{"compound": "Ga3N2P", "space_group": "R3", "method": "LAK", "remark": "doubtful: it includes the strain energy of another functional's geometry", "ΔH_f [eV/atom]": -0.41}